First-principles data

Calculations on a molybdenum mononitride(101) slab (No. 62) (N-terminated, with 2 Mo beneath) with DFT-r2SCAN yield a mean of the two principal surface stresses (tension positive) of 2.4 N/m. Calculations on a C15 ScNi₂(111) slab (terminated by half a layer of Ni, with Sc beneath) with DFT-r2SCAN yield a vacuum work function of 3.4 eV. With DFT-r2SCAN, we obtain for a substitutional Si atom next to a substitutional Al atom in cubic diamond (carbon) a binding energy for Al_C[+] + Si_C[0] → (Al_C–Si_C)[+] (energy cost of separating the pair) of 0.78 eV, a binding energy for Al_C[0] + Si_C[0] → (Al_C–Si_C)[0] (energy cost of separating the pair) of -1.46 eV and a binding energy for Al_C[-] + Si_C[0] → (Al_C–Si_C)[-] (energy cost of separating the pair) of -3.65 eV. With DFT-r2SCAN, we obtain for a Hf₅Ge₃(10-11) slab (No. 193) (terminated by half a layer of Hf, with Ge beneath) a vacuum work function of 3.7 eV. Calculations on a Sc₆Se₅S(010) slab (No. 12) (terminated by 2 Se, with 2 Sc beneath) with DFT-r2SCAN yield an outward relaxation of surface Se atoms relative to the slab center of 0.08 angstrom. With DFT-HSE06, we obtain for a Ba vacancy defect in BaHfSi₃O₉ (No. 188) (remark: further charges may be stable) a (-/2-) thermodynamic transition level above the valence band edge of 0.89 eV and a (-/2-) thermodynamic transition level below the conduction band edge of 5.59 eV. Experiment gives La2O3 (P-3m1) an electron affinity of 1.9 eV. Calculations on a hexagonal lanthanum sesquioxide(0001) slab (No. 164) (O-terminated, with La beneath, from the bulk band edges) with DFT-r2SCAN yield an E_vac − E_CBM of 1.4 eV. Calculations on a neutral Ca vacancy defect in orthorhombic calcium titanium trioxide (No. 62) (μ_Ca at the Ca-rich limit) with DFT-r2SCAN yield a formation energy of 9.9 eV. With r2SCAN+U, we obtain for a random substitutional alloy of VₓPd₁₋ₓF₃ (x = 0.25) (No. 15) an average volume per atom of 13 Å^3/atom. Calculations on a F-for-S substitution in Cu₄CdZnSn₂S₈ (No. 111) (4n site at (0.26, 0.26, 0.14)) with DFT-HSE06 yield a (+/-) thermodynamic transition level above the valence band edge of 0.83 eV and a (+/-) thermodynamic transition level below the conduction band edge of 0.31 eV. Calculations on a Se-on-Te antisite defect in Cu₂CdGeTeSe₃ (No. 8) (in the growth limit that most favours this defect) with r2SCAN+rVV10 with HSE06 band edges yield a defect formation energy E^f for a mid-gap Fermi level of -0.08 eV. With DFT-r2SCAN, we obtain for a dilute B-for-C substitution in Ta₂GaC MAX phase a solution energy E_sol at solute saturation of 0.12 eV and a ΔV of 4.2 Å³ per solute atom. With r2SCAN+rVV10, we obtain for a BaTaSe₃(10-10) slab (No. 194) (Se-terminated, with Ba beneath) a mean of the two principal surface stresses (tension positive) of -0.1 N/m. With r2SCAN with HSE06 band edges, we obtain for Sr3B6O11F2 (P21) (remark: only lower bounds) a p-type doping limit above the VBM of 1.60 eV and an n-type doping limit below the CBM of 1.59 eV. Calculations on the (310) surface of Bi12GeO20 (I23) (ending in Bi (out of Bi2O3) over half a plane of O, 3 O, half a plane of O, O, BiO3 (out of Bi2O3) and BiO, from the bulk band edges) with DFT-r2SCAN yield a VBM depth below vacuum of 5.3 eV. Calculations on a P-for-C substitution next to a B-for-C substitution in 4H-carborundum with DFT-r2SCAN yield a minimum energy found with respect to the nearest pair for charge 0 and defect–defect distance 4.35 Å of 0.15 eV and a minimum energy found with respect to the nearest pair for charge 0 and defect–defect distance 4.36 Å of 0.13 eV.